## a free-standing (110) film of 8 cation layers cut from polar orthorhombic (Pca21) Hf0.5Zr0.5O2, polar axis c, Hf and Zr in alternate planes, in-plane lattice relaxed, with areas as cut, bare
one-shot HSE06 on r2SCAN+rVV10 orbitals and geometries results
remark: not checked against measurements; the k-mesh can miss a band edge
ionisation energy (mean of both faces): 6.69 eV
electron affinity (mean of both faces): 1.42 eV
theoretical band gap (counting any surface states): 5.28 eV

## freestanding (-111)-oriented monoclinic HfO2 (P21/c) thin film with a thickness of 5 cation layers, 1 O adsorbed as peroxide per 44 Å² cell on each surface
one-shot HSE06 on r2SCAN+rVV10 orbitals and geometries results
remark: this method missed its lab check; the k-mesh can miss a band edge
ionisation energy (from the bulk band edge, mean of both faces): 8.20 eV

## t-ZrO2 (100) slab in vacuum (P42/nmc, 10 cation layers), Miller indices referred to a 3.6 × 3.6 × 5.2 Å cell, clean surface
r2SCAN+rVV10 results
remark: the same calculation in HSE06 missed its lab check; it may have no barrier to the lower form; only metastable; the k-mesh can miss a band edge
ionisation energy (from the bulk band edge, mean of both faces): 7.00 eV